gamma-indium monoselenide by optB88-vdW => cell volume per atom 31 Å³/atom